First-principles data

We ran HSE on ZnLi2SiTeSe3 (space group Pmn2_1) and found that its theoretical energy band gap is 2.29 eV.